Computed values

[DFT (r2SCAN)] S substitution for Ti at the (131) TB of C54 TiSi₂, substituting for Ti 1.5 Å from the boundary plane, one solute atom per 0.73 nm², with a the shortest axis and c the longest (remark: not checked against measurements): segregation energy E_seg (zero: solute substituting in bulk TiSi₂, negative: bound) = -0.25 eV